Computed values

| Crystal | System | Theory | Remark | Band center of the minority-spin W d impurity band in the conduction band relative to E_VBM [eV] | Onset of the minority-spin W d-derived conduction-band states above the VBM [eV] | top of the spin-minority W d states lying in the conduction band relative to the valence band maximum [eV] | Occupancy f of the W-d level in the CB (minority spin) [%] | W character of the minority-spin W d resonance in the conduction band [%] |
|---|---|---|---|---|---|---|---|---|
| W-substituted R3m InGaZnO4 (In-site fraction 4%, dopant density 4.9×10²⁰ cm⁻³) | Ga and Zn separated into different layers, periodic neutral dopants, undoped r2SCAN lattice parameters, site sym. 3m, w/o SOC | LAK on r2SCAN geometries | not checked against measurements; dopant states pin the Fermi level, so the carrier count is an estimate | 5.03 | 4.80 | 5.60 | 0.0 | 42 |